DFT results

Within DD-PBE0 on HSE06 geometries, a nearest-neighbor F_{O}–Ba_{Hf} pair in monoclinic hafnium oxide (charge 0, spin 1/2, on the O site with 3 Hf at a mean 2.08 Å, about C1 symmetry, nucleus: Hf with 7 O at 1.98 to 2.36 Å, 2.27 Å from the atom with the most spin) (remark: this charge is never the stable one; the isotropic part lacks core polarization) is found to have a Hf-177 isotropic HFCC of -20.0 MHz and a ¹⁷⁷Hf anisotropic hyperfine parameter b (A∥ = a + 2b) of -0.60 MHz.